## homogeneous gas reaction in which RhCl3 oxidatively adds HCl to afford RhHCl4
r2SCAN-D4//ωB97X-D3(BJ) results
remark: the same calculation in ωB97M-V missed its lab check on transition metals' reaction enthalpies; a ground state's spin is unsure; a species has a lower, rearranged form
enthalpy of reaction at 298 K: 20.0 kJ mol⁻¹

## gas-phase reaction BiH2(iPr) → BiH3 + propene
PBE0-D3(BJ) results
remark: not checked against measurements
reaction enthalpy at 298 K: 98.5 kJ mol⁻¹
entropy change of the reaction at 298 K and 1 bar: 152 J/(mol K)

## gas-phase reaction WF6 + SiH3OSiOSiH3 → W(SiF(OSiH3)2)F5, second reactant: a molecular model of a twofold Si, which is a silylene; surface modeled: silica
r2SCAN-D4//ωB97X-D3(BJ) results
remark: not checked against measurements
enthalpy of reaction at 298 K: -138.2 kJ mol⁻¹

## the gas-phase reaction Hf(MeCp)2Me(OMe) + HF → Hf(MeCp)2F(OMe) + CH4
PBE0-D3(BJ) results
reaction enthalpy at 298 K: -199.7 kJ mol⁻¹
entropy change of the reaction at 298 K and 1 bar: 2 J/(mol K)

## gas-phase reaction HCOOH → CO2 + H2
PBE0-D3(BJ) results
remark: not checked against measurements
reaction enthalpy at 298 K: -3.9 kJ mol⁻¹
Δ_rS(298 K, 1 bar): 96 J/(mol K)

## the gas-phase reaction Mo(CO)5 + B(OH)(OSiH3)2 → MoH(OB(OSiH3)2)(CO)5, second reactant: a molecular model of boron's hydroxyl; surface modeled: silica
PW6B95-D3(BJ)//ωB97X-D3(BJ) results
remark: not checked against measurements; the product's new H bridges the metal and a ligand's carbon
enthalpy of reaction at 298 K: 32.1 kJ mol⁻¹

## the gas-phase reaction Bi(NEtMe)3 → BiH(NEtMe)2 + MeN=CHMe
ωB97M(2)//PBE0-D3(BJ) results
remark: not checked against measurements
reaction enthalpy at 298 K: 84.0 kJ mol⁻¹

## gas-phase reaction Al(CH3CH(CH2)CH3)2Cl → Al(CH3CH(CH2)CH3)(CH3)Cl + CH3CHCH2
rev-vdW-DF2//PBE0-D3(BJ) results
remark: not checked against measurements
reaction enthalpy at 298 K: 74.6 kJ mol⁻¹

## gas-phase reaction WI3 → WI2 + I
optB88-vdW//PBE0-D3(BJ) results
remark: not checked against measurements
reaction enthalpy at 298 K: 305.6 kJ mol⁻¹

## gas-phase reaction ScCl3 → ScCl2 + Cl
RPBE//PBE0-D3(BJ) results
remark: not checked against measurements
reaction enthalpy at 298 K: 478.1 kJ mol⁻¹

## the gas-phase reaction AlH(CH3)Cl → Al(CH2)Cl + H2
ωB97M-V//PBE0-D3(BJ) in PySCF results
remark: not checked against measurements
reaction enthalpy at 298 K: 305.7 kJ mol⁻¹

## the gas-phase reaction Rh(allyl)3 + H2 → Rh(allyl)2H + propene
ωB97M-V//PBE0-D3(BJ) results
remark: not checked against measurements
reaction enthalpy at 298 K: 8.6 kJ mol⁻¹
Δ_rG (298 K, 1 bar): -13 kJ mol⁻¹
Δ_rG (500 K, 1 bar): -27 kJ mol⁻¹
Δ_rG (700 K, 1 bar): -39 kJ mol⁻¹

## gas-phase abstraction Ir(EtCp)(cod) + H → Ir(cyclo[CH2CH2CHCHCH2CHCHCH])(EtCp) + H2, cod: 1,5-cyclooctadiene
ωB97M-V//ωB97X-D3(BJ) results
remark: this method missed its lab check on transition metals' reaction enthalpies
enthalpy of reaction at 298 K: -47.1 kJ mol⁻¹
ΔG of reaction at 100 °C and 1 bar: -56.9 kJ mol⁻¹
ΔG of reaction at 200 °C and 1 bar: -60.0 kJ mol⁻¹
ΔG of reaction at 300 °C and 1 bar: -63.2 kJ mol⁻¹
ΔG of reaction at 400 °C and 1 bar: -66.5 kJ mol⁻¹

## silylation channel of the gas-phase MoO2F2 + SiH2Cl2 reaction leading to MoO2(SiHCl2)F + HF
PBE0-D3(BJ)//ωB97X-D3(BJ) results
remark: not checked against measurements; a species has a lower, rearranged form
enthalpy of reaction at 298 K: 105.2 kJ mol⁻¹

## gas-phase reaction TaH5 + NH3 → TaH4(NH2) + H2
CCSD(T)//PBE0-D3(BJ) results
remark: not checked against measurements
reaction enthalpy at 298 K: -150.3 kJ mol⁻¹

## gas-phase reaction Ir(hfac)(C2H4)2 + H2 → IrH(C2H4)2 + Hhfac, hfac: hexafluoroacetylacetonato
PBE0-D3(BJ) results
remark: not checked against measurements
reaction enthalpy at 298 K: 138.4 kJ mol⁻¹
entropy change of the reaction at 298 K and 1 bar: 97 J/(mol K)

## gas-phase reaction Si(CH3)3(N(CH3)2) + HOSiH2OSiH2OH → Si(CH3)3(OSiH2OSiH2OH) + HN(CH3)2, second reactant: a molecular model of a pair of neighbouring silanols; surface modeled: silica
ωB97M-V//ωB97X-D3(BJ) results
remark: not checked against measurements
enthalpy of reaction at 298 K: -71.6 kJ mol⁻¹
ΔG of reaction at 100 °C and 1 bar: -64.8 kJ mol⁻¹
ΔG of reaction at 200 °C and 1 bar: -62.5 kJ mol⁻¹
ΔG of reaction at 300 °C and 1 bar: -60.1 kJ mol⁻¹
ΔG of reaction at 400 °C and 1 bar: -57.5 kJ mol⁻¹

## gas-phase reaction SeH(NEt2) → Se + HNEt2
CCSD(T)//PBE0-D3(BJ) results
remark: not checked against measurements
reaction enthalpy at 298 K: 121.3 kJ mol⁻¹

## gas-phase reaction Al(CH3CH(CH2)CH3)2(acac) → Al(CH3CH(CH2)CH3)2 + acac, acac: acetylacetonate
rev-vdW-DF2//PBE0-D3(BJ) results
remark: not checked against measurements
reaction enthalpy at 298 K: 550.1 kJ mol⁻¹

## gas-phase reaction Al(EtCp)(CH3)2 → Al(CH3)2 + EtCp
ωB97M-V//PBE0-D3(BJ) results
remark: not checked against measurements
reaction enthalpy at 298 K: 339.9 kJ mol⁻¹

## the gas-phase reaction MoO2Br2 + Si(NH2)(OSiH3)3 → MoO2(NH2)Br + SiBr(OSiH3)3, second reactant: a molecular model of an amino group on oxide; surface modeled: silicon oxynitride
PBE0-D3(BJ)//ωB97X-D3(BJ) results
remark: not checked against measurements
enthalpy of reaction at 298 K: 18.1 kJ mol⁻¹

## protolytic elimination of HCl from RhCl(PF3)2 + HCOOH to form Rh(HCOO)(PF3)2 in the gas phase
CCSD(T)//ωB97X-D3(BJ) results
remark: the same calculation in ωB97M-V missed its lab check on transition metals' reaction enthalpies
enthalpy of reaction at 298 K: -29.5 kJ mol⁻¹

## gas-phase reaction In(OtBu)3 + HF → InF(OtBu)2 + tBuOH
CCSD(T)//PBE0-D3(BJ) results
remark: not checked against measurements
reaction enthalpy at 298 K: -12.2 kJ mol⁻¹

## gas-phase reaction Al(NHtBu)3 → Al(NH2)(NHtBu)2 + Me2C=CH2
PBE0-D3(BJ) results
remark: not checked against measurements
reaction enthalpy at 298 K: 60.9 kJ mol⁻¹
entropy change of the reaction at 298 K and 1 bar: 204 J/(mol K)